## U3ReO12 in Im-3m, +2.25% biaxial strain in the (110) plane
TM results
maximum spin magnetic moment on a single atom: 0.310 Bohr magnetons

## Al1 Cr2 O6 Sc1 in R3, rhombohedral
PBEsol+U results
maximum spin magnetic moment on a single atom: 2.913 Bohr magnetons

## C12H11Cl3CoN6 in P-1, at 3 GPa
PBEsol+SOC results
maximum spin magnetic moment on a single atom: 2.383 Bohr magnetons
largest orbital moment magnitude on any atom: 0.167 Bohr magnetons

## Cr1 Pd6 Zn1 in P4/mmm, tetragonal, spiral magnetic structure, 120° turn angle
AM05 results
maximum spin magnetic moment on a single atom: 2.458 Bohr magnetons

## AmOCl, sheet
r2SCAN meta-GGA results
maximum spin magnetic moment on a single atom: 5.411 Bohr magnetons

## O4 Rb4 Ru1 in C2/m, monoclinic
DFT-LDA results
maximum spin magnetic moment on a single atom: 1.213 Bohr magnetons

## C2H8MnN2O4Te2 in P21/c, at 8 GPa
HSE06 hybrid DFT results
maximum spin magnetic moment on a single atom: 4.289 Bohr magnetons

## Co1 Hf1 Sc1 Zn1 in P4mm, tetragonal, FM spin arrangement
r2SCAN meta-GGA results
remark: doubtful
maximum spin magnetic moment on a single atom: 1.302 Bohr magnetons

## Cs1 Ni1 O2 in Cmcm, orthorhombic, FM spin arrangement
r2SCAN meta-GGA results
maximum spin magnetic moment on a single atom: 0.632 Bohr magnetons

## Gd1 O4 Sb1 in I41/a, tetragonal
r2SCAN meta-GGA results
maximum spin magnetic moment on a single atom: 6.939 Bohr magnetons

## La4 Ni3 O10 Zn1 in P-1, triclinic
r2SCAN meta-GGA results
maximum spin magnetic moment on a single atom: 1.626 Bohr magnetons

## Ca1 La2 Mn1 O6 in R-3, rhombohedral
DD-RSH-CAM results
maximum spin magnetic moment on a single atom: 2.962 Bohr magnetons

## Se2 Te4 V1 W2 in P3m1, trigonal
HSE06 hybrid DFT results
maximum spin magnetic moment on a single atom: 1.398 Bohr magnetons

## Na3CrBr6 in P-31c, on the lattice of Na3CrCl6
r2SCAN+rVV10 results
maximum spin magnetic moment on a single atom: 2.814 Bohr magnetons

## Ba2 Mn1 Se4 in Fmmm, orthorhombic, -3% [100] uniaxial strain, lateral dimensions fixed
GGA-PBEsol results
remark: not the ground state
maximum spin magnetic moment on a single atom: 2.860 Bohr magnetons
ΔE vs. the undeformed cell: 6.088 meV per atom
uniaxial stress (tension positive): -2.657 GPa

## Ca2MnI6 in P-31m, at 1 GPa
HSE06 hybrid DFT results
maximum spin magnetic moment on a single atom: 4.546 Bohr magnetons

## Ag1 Cr4 Hg1 Se8 in F-43m, cubic, AFM ↑↑↓↓
WC results
maximum spin magnetic moment on a single atom: 3.008 Bohr magnetons
magnetic energy difference ΔE vs. the FM-start calculation: 92.66 meV per Cr atom

## Eu2H3Cl in P-3m1, +2.4% biaxial strain in the (0001) plane
GGA-PBEsol results
maximum spin magnetic moment on a single atom: 6.666 Bohr magnetons
ΔE vs. the undeformed cell: 5.761 meV per atom
avg. in-plane stress (+ = tension): 2.517 GPa

## Cs2MnF2Cl4 in I4/mmm
WC results
maximum spin magnetic moment on a single atom: 2.748 Bohr magnetons
magnetocrystalline anisotropy energy E_MCA (positive favors an easy axis): -0.011 meV per atom
E_MCA/V (easy axis positive): -0.068 MJ/m³
orbital moment of the most magnetic element: 0.007 Bohr magnetons

## Al2 Mn1 O6 Sn1 in R3, rhombohedral
vdW-DF-cx results
maximum spin magnetic moment on a single atom: 4.445 Bohr magnetons

## Pr2Ti2O5S2 in I4/mmm
HSE06 hybrid DFT results
maximum spin magnetic moment on a single atom: 1.899 Bohr magnetons

## FePS4 in C2/m, on the lattice of FePSe4
r2SCAN-L results
maximum spin magnetic moment on a single atom: 1.126 Bohr magnetons

## α-O in C2/m, monoclinic, biaxially strained by -3% in the (100) plane
rVV10+SOC results
maximum spin magnetic moment on a single atom: 0.809 Bohr magnetons
largest orbital moment magnitude on any atom: 0.001 Bohr magnetons

## rutile VO2 in P42/mnm, tetragonal, [110] axis strained uniaxially by -1.5%
HSE06 hybrid DFT results
maximum spin magnetic moment on a single atom: 0.895 Bohr magnetons

## Co1 W1 in Pm-3m, cubic
r2SCAN meta-GGA results
remark: not the ground state
maximum spin magnetic moment on a single atom: 1.805 Bohr magnetons

## Co3 Cs2 Cu1 F12 in R-3m, rhombohedral
PBE+U results
maximum spin magnetic moment on a single atom: 3.130 Bohr magnetons

## M-type GdTaO4
r2SCAN meta-GGA results
maximum spin magnetic moment on a single atom: 6.752 Bohr magnetons

## Ca2 O8 V3 in C2/m, monoclinic, biaxially strained by -1.5% in the (001) plane
HSE06 hybrid DFT results
maximum spin magnetic moment on a single atom: 0.851 Bohr magnetons
ΔE vs. the undeformed cell: 3.209 meV per atom
avg. in-plane stress (+ = tension): -2.921 GPa

## F6 Mo1 Na2 in P-31m, trigonal, biaxially strained by -0.75% in the (10-10) plane
HSE06 hybrid DFT results
maximum spin magnetic moment on a single atom: 1.736 Bohr magnetons

## C14H12CoN2O10 in P-1, triclinic, at a pressure of 2 GPa
HSE06 hybrid DFT results
maximum spin magnetic moment on a single atom: 2.701 Bohr magnetons

## eriochalcite (H4CuO2Cl2), at a pressure of 5 GPa
r2SCAN+D3(BJ) results
maximum spin magnetic moment on a single atom: 0.662 Bohr magnetons

## Cl6 Tc1 in P-31m, trigonal
DFT-LDA results
remark: doubtful: the smearing may have much effect on the result
maximum spin magnetic moment on a single atom: 0.000 Bohr magnetons